amorphous In-Ga-Zn oxide (In:Ga:Zn = 1:3:6), O atom (bonded to 4 Zn; 3.78 Å from the defect) at an O vacancy holding one H (charge -1; as H on metal; the missing O was bonded to 2 Ga and 2 Zn; nearest metals Ga at 1.3 Å, Zn at 1.8 Å, Zn at 2.0 Å, Zn at 3.1 Å and Ga at 3.6 Å)
functional: DFT (r2SCAN)
remark: such values missed their lab check; a learned potential made the glass; metals trap two of the electrons, and in HSE06 such forms are almost never as stable as charge +1; includes a lasting rearrangement of the glass
¹⁷O C_Q: 1.87 MHz
asymmetry parameter of the nuclear quadrupole interaction: 0.73

isolated neutral Ca–Se atom pair, lowest electronic state found, spin-unrestricted
functional: scalar-relativistic ωB97M-V
remark: unlike r2SCAN's
net unpaired electron count at an internuclear distance of 1.2 Å: 0.00

Co/Si-terminated CoSi(100) with one Si atom 4.4 Å below the surface replaced by In
functional: rev-vdW-DF2
remark: this method missed its lab check on pure metals; the clean slab may be magnetic
In-on-Si defect formation energy E_f (chemical potentials: gas-phase InH3 − 3/2 H2 for In, elemental solid for Si): 0.50 eV

V_O–N complex near the a-Al2O3/bixbyite In2O3(001) interface, 7.3 Å into the bixbyite In2O3 from interface 1
functional: hybrid DFT (HSE06)
remark: one site in one model
total spin magnetization in charge state -1: 0.00 μB
nearest-neighbour distance of the N atom (N–In), q = -1: 2.088 Å
q_IAO(N), charge state -1: -0.96 e